HSE06 predicts that tetragonal PbSnTe₂ (space group P4/mmm) (remark: without spin-orbit coupling) has a calculated band gap of 0.28 eV. HSE06 gives tetragonal Li₄Cu₉AlAs₂Cl₂ (space group P4mm) a calculated band gap of 0.00 eV.